DFT results

r²SCAN+rVV10 gives CuRhF5 [C2/c, No. 15] an effective electron mass at 2° to the c direction of 15 m₀.